First-principles data

A Ga atom (bonded to 4 O; 3.80 Å from the defect) at interstitial H (charge -1; as a hydroxyl; nearest metals Ga at 2.6 Å, Zn at 2.6 Å, Zn at 2.8 Å, In at 2.9 Å and In at 3.1 Å) in a-InGaZnO4 was studied in r2SCAN (remark: such values missed their lab check; a learned potential made the glass; metals trap two of the electrons, and in HSE06 such forms are almost never as stable as charge +1), where its gallium-71 quadrupolar coupling C_Q equals -17.1 MHz and its η (EFG) equals 0.28. Within r2SCAN, a Ga atom (bonded to 4 O; 3.73 Å from the defect) at an O vacancy (charge 0; the missing O was bonded to 3 Ga; nearest metals Ga at 1.3 Å, Ga at 1.7 Å, Ga at 3.0 Å, Ga at 3.2 Å and Ga at 3.3 Å) in a-Ga2O3 (remark: such values missed their lab check; a learned potential made the glass; includes a lasting rearrangement of the glass) is found to have a gallium-71 quadrupolar coupling C_Q of -13.2 MHz and a η (EFG) of 0.88. A Ga atom (bonded to 5 O at 1.86 to 2.11 Å) in non-crystalline In–Ga–Zn oxide with [In]:[Ga]:[Zn] = 1:3:2 (defect-free, quenched sample 3) was studied in r2SCAN (remark: such values missed their lab check; a learned potential made the glass; the sign means little, as η is near 1), where its gallium-71 quadrupolar coupling C_Q equals -11.1 MHz and its η (EFG) equals 0.91. A Ga atom (bonded to 4 O; to 5 O without the defect; 3.53 Å from the defect) at an O vacancy (charge 0; the missing O was bonded to 1 In and 2 Ga; nearest metals Ga at 1.6 Å, Ga at 1.8 Å, In at 2.2 Å, Ga at 3.2 Å and Ga at 3.5 Å) in a-In-Ga-O (cation ratio In:Ga = 1:2) was studied in HSE06 on r2SCAN geometries (remark: such values missed their lab check; a learned potential made the glass), where its gallium-71 quadrupolar coupling C_Q equals -28.3 MHz. A Ga atom (bonded to 4 O at 1.82 to 1.87 Å) (the 2nd highest in coupling of 3 such) in a-In-Ga-O (cation ratio In:Ga = 1:1) (defect-free, quenched sample 4) was studied in HSE06 on r2SCAN geometries (remark: such values missed their lab check; a learned potential made the glass), where its gallium-71 quadrupolar coupling C_Q equals 16.7 MHz.